DFT results

CrRh3 (Pm-3m, #221), Cu-on-Cr substitution, 1 of 8 replaced; PBEsol; substitution energy: 0.62 eV
Ca3PdZn8 (C2/m, #12), Cd-on-Ca substitution (16-fold site), 1 of 9 replaced; r2SCAN+SOC (remark: doubtful: it includes the strain energy of another functional's geometry); substitution energy: 0.48 eV
Cd2ZnSSe2 (Cmc21, #36), Ga-on-Zn substitution, 1 of 6 replaced; HSE06 (remark: doubtful: it includes the strain energy of another functional's geometry); substitution energy: 1.53 eV
Ta2NbWSe8 (Pmm2, #25), Bi-on-Se substitution (next to 1 Ta and 2 W), 1 of 16 replaced; rVV10; substitution energy: 1.93 eV
YCoSi (P4/nmm), Hf substituting for Y, 1 in 8; HSE06; substitution energy: 0.47 eV
ordered W0.5Mo0.5S2, vanadium-on-Mo substitution in a sheet, 1 of 6 replaced; PBEsol; substitution energy: 0.29 eV
Bi3Sb3Se2Te7 (Cm, #8), S-on-Se substitution (next to 1 Bi and 2 Sb), 1 of 6 replaced; r2SCAN+D3(BJ); substitution energy: 0.03 eV
MgHfCu4 (F-43m), Pt substituting for Cu, 1 in 16; SevenNet-l3i5 (machine-learned potential); substitution energy: -1.52 eV
Cu4Zn8Sn (C2/m, #12), Cd-on-Zn substitution (14-fold site), 1 of 16 replaced; HSE06; substitution energy: 0.18 eV
Sr2Ag3Zn (Fmmm), Ga substituting for Zn, 1 in 6; MACE-MPA-0 (machine-learned potential); substitution energy: -0.21 eV
ScHfRuNi (F-43m, #216), Co-on-Ru substitution, 1 of 8 replaced; MACE-MPA-0 (machine-learned potential); substitution energy: 0.70 eV
CaMgGe (P4/nmm), As substituting for Ge, 1 in 8; TM (remark: doubtful: it includes the strain energy of another functional's geometry); substitution energy: -0.61 eV
GeSb2Te4 (R3m, #160), Ag-on-Sb substitution (site 2 of 2), 1 of 8 replaced; HSE06 (remark: doubtful: it includes the strain energy of another functional's geometry); substitution energy: 0.41 eV
9R-BaRuO3 (R-3m, #166), As-on-Ru substitution (site 2 of 2), 1 of 6 replaced; PBEsol; substitution energy: -0.02 eV
Ca2Pt3InGa4 (C222, #21), Ge-on-Ga substitution (site 1 of 3), 1 of 12 replaced; vdW-DF3-opt2 (remark: doubtful: it includes the strain energy of another functional's geometry); substitution energy: 0.28 eV
Na2NiH4 (I4/mmm), Pd substituting for Ni, 1 in 9; HSE06 (remark: doubtful: it includes the strain energy of another functional's geometry); substitution energy: -0.44 eV